Computed values

Crystal  Space group  Theory  Formation enthalpy [eV/atom]
LaAg(SeO₄)₂  P-3m1  DFT-r2SCAN  -1.33